First-principles data

[r2SCAN+U] nickel metavanadate (No. 14): lowest optical vibration at Γ = 131 cm⁻¹
[r2SCAN+U] orthorhombic gadolinium orthoferrite: lowest optical vibration at Γ = 83 cm⁻¹